Calculated properties

(101) surface of α-cristobalite SiO₂ with a single-silanol density of 4.9 nm⁻², Sb atom (in ClHSSb; bonded to Cl and S, and to O of the surface) of the adsorbed product of the step O-SbCl2* + H2S → O-SbCl(SH)* + HCl (earlier: SbCl3 binds at O-H and loses Cl as HCl), surface coverage 0.61 nm⁻²; r2SCAN ΔSCF on r2SCAN+rVV10 geometries (remark: its lab check passed, but had no case like this; its calibration, in a metal, may not carry over; the product may have lower forms; less sure, as electrons probably drifted into a level that the hole pulls down); Sb 3d5/2 binding energy (referenced to the vacuum level of the adsorbate-free surface, calibrated to one measured line): 536.41 eV